Task: estimate the HSE06-D3(BJ)//r2SCAN+rVV10 result for the etch step (*N)2(*NH)SiF + HF(g) + NH3(g) → (*N)(*NH)SiF2 + *NH + NH3(g) (HF breaking the Si-N back bond (to *N), with NH3 as the proton's relay) on Si3N4 (amorphous, surface F: 4.3 nm⁻², surface NH: 4.3 nm⁻²) (attack on the 1.84 Å bond of the Si with pre-reaction bonds to F (1.59 Å) and N (1.69, 1.80, 1.84 Å), in a cell of 1.16 nm²) (remark: not checked against measurements; one patch of a glass that a learned potential made; one site of one small amorphous model; the surface is metastable, as it has a lower form).
Answer: simultaneous adsorption energy of both reactant molecules (below zero when bound) -1.38 eV

Q: What does HSE06-D3(BJ)//r2SCAN+rVV10 give for the etch step (*Ge)2(*SiH)Ge(OH) + H2O(g) + H2O(g) → (*Ge)(*SiH)Ge(OH)2 + *GeH + H2O(g) (H2O breaking the Ge-Ge back bond, with a second H2O as the proton's relay) on Si0.5Ge0.5(100)-(2×1), with one H on each dimer atom (1.22 nm² cell) (remark: not checked against measurements; one random arrangement of the alloy)?
A: The simultaneous adsorption energy of both reactant molecules (below zero when bound) is -0.91 eV, the energy of the separated products relative to the separated reactants is 0.50 eV, the E(adsorbed products) − E(separated reactants) is 0.05 eV and the desorption energy of the gas-phase product is 0.46 eV.

Task: estimate the rev-vdW-DF2//r2SCAN+rVV10 result for the etch step (*CH2)(*O)2SiF + HF(g) + NH3(g) → (*O)2SiF2 + *CH3 + NH3(g) (HF breaking the Si-C back bond, with NH3 as the proton's relay; CH2 in place of one of the site's O neighbours) on α-cristobalite SiO2(101) with a single-silanol density of 4.9 × 10^14 cm⁻² (simulation cell with a 1.63 nm² cross-section parallel to the surface) (remark: not checked against measurements).
Answer: joint adsorption energy of both molecules prior to reaction, with negative values for bound states -1.51 eV, net reaction energy including product desorption, relative to the separated reactants -0.36 eV, reaction energy to the adsorbed products, referenced to the separated reactants, excluding desorption -0.92 eV and desorption energy (E_des) of the gas-phase product 0.56 eV

Task: estimate the r2SCAN+rVV10 result for the etch step (*N)(*O)2Si(NH2) + HF(g) + NH3(g) → (*N)(*O)SiF(NH2) + *OH + NH3(g) (HF breaking the Si-O back bond, with NH3 as the proton's relay) on a-Si2N2O (1.7 NH2 nm⁻², 3.4 OH nm⁻², 3.4 NH nm⁻²) (at the silicon atom that originally has 1.63 and 1.64 Å Si-O bonds and 1.71 and 1.72 Å Si-N bonds, losing the 1.63 Å bond, 1.18 nm² per cell) (remark: not checked against measurements; a proton is already shared or passed in the adsorbed state; one patch of a glass that a learned potential made; one site of one small amorphous model; other bonds change too; the surface is metastable, as it has a lower form).
Answer: simultaneous adsorption energy of both reactant molecules (below zero when bound) -1.73 eV